Simulation summary

| compound | case | theory | remark | result |
|---|---|---|---|---|
| gas-phase reaction HfCpCl3 + Si(OCH3)(OSiH3)3 → Hf(CH3O)Cl3 + Si(OSiH3)3(cyclo[CHCHCHCHCH]) | second reactant: a molecular model of a methoxy group; surface modeled: silica | PW6B95-D3(BJ)//ωB97X-D3(BJ) | not checked against measurements; another of the model's groups binds in the highest saddle, which may lie too low | activation enthalpy at 298 K (from separated reactants, singlet path) 107.3 kJ/mol |
| gas-phase reaction W(NH2)3F3 + NH3 → W(NH2)4F2 + HF | - | ωB97M-V//ωB97X-D3(BJ) | this method missed its lab check on activation energies; the saddle lies below the separated products | activation enthalpy at 298 K (from separated reactants, singlet path) 81.5 kJ/mol |
| gas-phase reaction Ta(CH3)Cl2F2 + HF → TaCl2F3 + CH4 | - | r²SCAN-D4//ωB97X-D3(BJ) | the same calculation in ωB97M-V missed its lab check on activation energies | activation enthalpy at 298 K (from separated reactants, singlet path) -7.2 kJ/mol |
| the gas-phase abstraction Rh(EtCp)(cod) + H → Rh(cyclo[CH2CH2CHCHCH2CHCHCH])(EtCp) + H2 | cod: 1,5-cyclooctadiene | PW6B95-D3(BJ)//ωB97X-D3(BJ) | the same calculation in ωB97M-V missed its lab check on activation energies | activation enthalpy at 298 K (from separated reactants, doublet path) 2.5 kJ/mol |
| homogeneous gas reaction in which RuCl4 and Si2H6 swap ligands to yield RuHCl3 and SiH3SiH2Cl | - | PW6B95-D3(BJ)//ωB97X-D3(BJ) (ωB97X-V for some structures) | not checked against measurements; a ground state's spin is unsure; a lower saddle may exist | activation enthalpy at 298 K (from separated reactants, singlet path) 50.0 kJ/mol |
| homogeneous gas reaction in which SnCl2 and SiH2Cl2 swap ligands to yield SnHCl and SiHCl3 | - | CCSD(T)//ωB97X-D3(BJ) | not checked against measurements; its basis overbinds saddles with such heavy atoms, so the barrier is probably too low | activation enthalpy at 298 K (from separated reactants, singlet path) 64.2 kJ/mol |
| gas-phase ligand exchange InCl3 + Si(CH3)3(N(CH3)2) → In(N(CH3)2)Cl2 + SiCl(CH3)3 | - | r²SCAN-D4//ωB97X-D3(BJ) | not checked against measurements; the saddle lies below the separated products | activation enthalpy at 298 K (from separated reactants, singlet path) 22.4 kJ/mol |
| gas-phase reaction Hf(MeCp)2(CH3)2 + cyclo[NHSiH2NHSiH2] → Hf(NHSiH2NHSiH2(cyclo[C(CH3)CHCHCHCH]))(MeCp)(CH3)2 | second reactant: a molecular model of a silazane ring of two Si; surface modeled: silicon nitride | PW6B95-D3(BJ)//ωB97X-D3(BJ) | not checked against measurements; a structure keeps a stray imaginary mode; a lower saddle may exist | activation enthalpy at 298 K (from separated reactants, singlet path) 124.9 kJ/mol |
| gas-phase protolysis Cu(P(CH3)3)Cp + HCl → Cu(P(CH3)3)Cl + CpH | - | r²SCAN-D4//ωB97X-D3(BJ) | the same calculation in ωB97M-V missed its lab check on activation energies | activation enthalpy at 298 K (from separated reactants, singlet path) -7.5 kJ/mol |
| homogeneous gas reaction in which ZnH(C2H5) and SiH4 swap ligands to yield ZnH2 and SiH3CH2CH3 | - | r²SCAN-D4//ωB97X-D3(BJ) | not checked against measurements | activation enthalpy at 298 K (from separated reactants, singlet path) 112.8 kJ/mol |